Crystal & Symmetry & Theory & Result \\
\hline
IrMoHf$_{2}$ & Fm$\bar{3}$m & DFT (r2SCAN) & magnetic moment at the Mo site 0.14 μ_B; magnetic moment at the Ir site 0.05 μ_B \\
IrCaSrO$_{6}$ & P$\bar{3}$1c & DFT (r2SCAN) & magnetic moment at the Ir site 0.39 μ_B; magnetic moment at the O site 0.05 μ_B \\
GaRuCoY$_{2}$ & Imm2 & DFT (r2SCAN) & magnetic moment at the Y site -0.06 μ_B; magnetic moment at the Co site 1.48 μ_B; magnetic moment at the Ru site 0.41 μ_B \\
CuSr$_{2}$BaF$_{8}$ & P$\bar{1}$ & r2SCAN+U & magnetic moment at the Cu site 0.79 μ_B \\
CrTeSe & P3m1 & r2SCAN+rVV10 & magnetic moment at the Cr site 2.75 μ_B; magnetic moment at the Te site -0.20 μ_B; magnetic moment at the Se site -0.18 μ_B \\
NiMn$_{3}$Cr$_{2}$P$_{6}$O$_{24}$ & P1 & r2SCAN+U & magnetic moment at the Ni site 1.71 μ_B \\
Fe3Ge & Pmmn & DFT (r2SCAN) & magnetic moment at the Ge site -0.09 μ_B \\
K$_{3}$CrC$_{6}$N$_{6}$ & P2$_{1}$/c & DFT (r2SCAN) & magnetic moment at the Cr site 2.25 μ_B \\
Cr$_{3}$SeI$_{4}$Cl$_{3}$ & P3m1 & r2SCAN+U+rVV10 & magnetic moment at the Cr site 2.94 μ_B; magnetic moment at the Se site -0.23 μ_B; magnetic moment at the Cl site -0.03 μ_B \\
CuEuP$_{2}$O$_{7}$ & P$\bar{1}$ & DFT (r2SCAN) & magnetic moment at the Eu site 6.42 μ_B; magnetic moment at the Cu site -0.47 μ_B \\
SnMn$_{2}$CsBr$_{8}$ & P$\bar{3}$ & r2SCAN+U+rVV10 & magnetic moment at the Mn site 4.33 μ_B; magnetic moment at the Sn site -0.20 μ_B \\
Ir$_{2}$Eu & Fd$\bar{3}$m & DFT (r2SCAN) & magnetic moment at the Eu site 6.68 μ_B; magnetic moment at the Ir site -0.37 μ_B \\
GaCrV$_{6}$ & Pm$\bar{3}$ & DFT (r2SCAN) & magnetic moment at the V site -0.23 μ_B; magnetic moment at the Cr site 1.83 μ_B \\
V2FeNi6 & C2/m & DFT (r2SCAN) & magnetic moment at the V site -0.77 μ_B; magnetic moment at the Fe site 2.48 μ_B \\
MnAg$_{2}$AsSe$_{4}$ & I$\bar{4}$ & r2SCAN+rVV10 & magnetic moment at the Mn site 4.07 μ_B; magnetic moment at the Se site -0.08 μ_B \\
Cs3K(O2)3 & R-3c & DFT (r2SCAN) & magnetic moment at the O site 0.22 μ_B \\